Simulation summary

crystal & system & theory & remark & shortest Hf–O bond length [Å] & maximum bond distance r_max(Hf–O) [Å] & bond length between surface Hf and adsorbate O [Å] \\
\hline
HfO2 (amorphous, 6.7 surface OH per nm²) & surface Hf atom (bonded to 6 O, and to O of the adsorbate; 3.1 Å below the adsorbate-free surface's top heavy atom) beside the adsorbed product of the step O-H* + AlMe2(OiPr) → O-AlMe(OiPr)* + CH4, θ = 0.84 nm⁻² & r2SCAN+rVV10 & one small patch, and a learned potential made the glass; the product may have lower forms & 2.06 & 2.26 & 2.19 \\